Simulation summary

Crystal  Case  Method  Remark  Result
alpha-cristobalite SiO$_2$ (101) surface carrying 4.9 × 10¹⁴ single silanols/cm²  band of the Si-O stretch of OH bonded to Hf and Si (one mode per cell) at the reacting site after the step O-HfI3* + H2S → O-HfI2(SH)* + HI (earlier: HfI4 binds at O-H and loses I as HI), 1.6 nm² supercell  DFT-PBEsol  not checked against measurements; the product may have lower forms; rough, from few k-points  IR intensity per cell summed over both in-plane directions 270 km/mol
(2×1) Si(001) with H termination everywhere else  band of the Si-Cl stretch of Cl bonded to Si (2 modes per cell) at the reacting site after the step SiH2Cl2(g) → SiH2Cl* + Cl* (at the two atoms of one dimer (bare Si and bare Si)), 2.4 nm² supercell  rev-vdW-DF2  not checked against measurements; the product may have lower forms  I$_{IR}$ per cell (E ⊥ surface) 32 km/mol